DFT results

Crystal; Symmetry; Functional; Bulk modulus [GPa]
B2CdO6Zr; No. 148; MACE-MPA-0 (machine-learned potential); 125
GeSi4Sn; No. 156; PBE; 70